Calculated properties

Compound & Space group & Case & Theory & Remark & Result \\
\hline
CH2F2 adsorbed on bare NiSi(010), in the setting Pnma, whose b is the shortest axis & - & coverage 0.89 per nm², intact & r2SCAN+rVV10 & the thin slab distorts; the surface is metastable, as it has a lower form; at best metastable, as a reacted form is lower in r2SCAN+rVV10 & shortest nonbonded F···Ni distance between adsorbate F and surface Ni 2.52 Å; largest change in C-F bond length on adsorption 0.015 Å; largest change in C-H bond length on adsorption 0.002 Å \\
β-Si3N4(0001) surface with 6.0 NH2 and 6.0 NH groups per nm² & - & Al atom (in AlCl2; bonded to 2 Cl, and to 3 N of the surface) of the adsorbed product of the step N-H* + AlCl3 → N-AlCl2* + HCl, coverage 0.67 × 10¹⁴ cm⁻² & r2SCAN ΔSCF on r2SCAN+rVV10 geometries & its lab check passed, but had no case like this; its calibration, in a metal, may not carry over; the product may have lower forms & Al 2p3/2 binding energy (referenced to the vacuum level of the adsorbate-free surface, calibrated to one measured line) 78.40 eV \\
tungsten trioxide (WO3) & P2_1/c & Mo_W center & DFT-HSE06 & the carriers may be the host's own; a further charge may be stable & lowest thermodynamically stable charge state -2 e \\
amorphous In-Ga-Zn oxide (In:Ga:Zn = 5:1:3) & - & O atom (bonded to 3 In and 1 Zn; 2.98 Å from the defect) at an O vacancy holding one H (charge +1; as H on metal; the missing O was bonded to 2 In, 1 Ga and 1 Zn; nearest metals In at 2.0 Å, In at 2.2 Å, Zn at 2.5 Å, Ga at 2.8 Å and Zn at 3.6 Å) & HSE06 on r2SCAN geometries & such values missed their lab check; a learned potential made the glass; the structure isn't a minimum in HSE06; the sign means little, as η is near 1 & nuclear quadrupole coupling constant C_Q of ¹⁷O -1.55 MHz \\
free-standing (011) slab of polar orthorhombic (Pca21) Hf0.5Zr0.5O2 with 8 cation layers & - & P ∥ c, alternating Hf/Zr planes, 1 NH3(ads)/37 Å² on each face & LDA on r2SCAN+rVV10 geometries & not checked against measurements; includes the effect of the field from its faces' net charge; it may have no barrier to the lower form; rough, as the bare film leaves this phase; only metastable & mean NH3 uptake energy per molecule, relative to the adsorbate-free film (negative if downhill) -0.723 eV \\
aluminum arsenide (AlAs) & - & C_i center & DD-RSH-CAM & a lower state may be missing; a charge may not be stable; this method missed its lab check & E(+/2+) - E_VBM 0.03 eV; E_CBM - E(+/2+) 2.20 eV \\
substitutional F at the O site in a-InGaZnO with In:Ga:Zn = 5:1:6 & - & net charge +1, threefold-coordinated fluoride, F–Zn distance 2.07 Å, F–In distances 2.13 and 2.31 Å & DFT-r2SCAN & a learned potential made the glass & harmonic frequency of the defect's highest localized mode with the host clamped 418 cm^-1; Bader partial charge on that fluorine -0.79 e \\
an isolated pair of neutral V and Zn atoms & - & lowest electronic state found, relative to the separate atoms & scalar-relativistic MP2 & not checked against measurements & pair interaction energy at an interatomic distance of 2.2 Å 0.182 eV; pair interaction energy at an interatomic distance of 2.4 Å -0.201 eV \\
gas-phase dissociation GeHMe → GeH + CH3 & - & - & ωB97M-V//ωB97X-D3(BJ) & not checked against measurements & dissociation energy at 0 K 2.69 eV \\
gas-phase dissociative ionization e⁻ + Rh(acac)(chd) → Rh(chd) + acac⁺ (rearranged) + 2 e⁻ & - & acac: acetylacetonato, chd: 1,3-cyclohexadiene & PBE0-D3(BJ)//ωB97X-D3(BJ) & not checked against measurements & thermochemical reaction threshold ΔE(0 K) 12.83 eV \\
gas-phase dissociation Ir(acac)(chd) → Ir(acac) + chd & - & acac: acetylacetonato, chd: 1,3-cyclohexadiene & B2GP-PLYP-D3(BJ)//ωB97X-D3(BJ) & not checked against measurements & dissociation energy at 0 K 4.61 eV \\
w-AlN:Sc with Sc at 25% of cation sites & - & (0001) film, +2% epitaxial strain, one Al36Sc12N48 SQS supercell & DFT-PBEsol & the same calculation in HSE06 missed its lab check & calculated bandgap energy (counting any defect levels) 2.97 eV \\
gaseous IrClBr2 & - & name: dibromochloroiridium & ωB97X-D3(BJ) & - & stockholder (Hirshfeld) charge on Ir 0.21 e; stockholder (Hirshfeld) charge on Cl -0.10 e; least positive Hirshfeld partial charge among the bromine atoms -0.06 e; maximum Br partial atomic charge (Hirshfeld) -0.05 e; Hirshfeld spin density on Ir 1.35; Hirshfeld spin density on Cl 0.25 \\
rhodium (Rh) & Fm-3m & stretched equally in all directions within (100), thickness unconstrained & DFT-r2SCAN & run without spin, though a magnetic state lies lower at the highest stress; past the first instability in r2SCAN & ε_zz at ε_xx = ε_yy = 8% -7.4 %; ε_zz at ε_xx = ε_yy = 9.3% -8.9 %; ε_zz at ε_xx = ε_yy = 10% -9.8 %; ε_zz at ε_xx = ε_yy = 10.5% -10.7 %; ε_zz at ε_xx = ε_yy = 11% -11.5 %; ε_zz at ε_xx = ε_yy = 12% -13.7 % \\
gaseous 1,3,5-C6H3F3 & - & name: 1,3,5-trifluorobenzene & binary-encounter-Bethe (BEB) theory on Hartree-Fock orbitals with an ωB97M-V threshold & not checked against measurements & k_ion (Maxwellian electrons, k_BT = 2 eV) 2.6e-16 m³/s; k_ion (Maxwellian electrons, k_BT = 3 eV) 2e-15 m³/s; k_ion (Maxwellian electrons, k_BT = 5 eV) 1.3e-14 m³/s; k_ion (Maxwellian electrons, k_BT = 10 eV) 7e-14 m³/s \\
single gas-phase pair of neutral Li and Tl atoms & - & for the lowest-energy unrestricted determinant found & scalar-relativistic r2SCAN & - & ⟨S²⟩ value at R = 1.5 Å 2.01; ⟨S²⟩ value at R = 1.6 Å 2.01; ⟨S²⟩ value at R = 1.8 Å 2.01; ⟨S²⟩ value at R = 2 Å 2.01; ⟨S²⟩ value at R = 2.2 Å 2.01; ⟨S²⟩ value at R = 2.4 Å 2.01 \\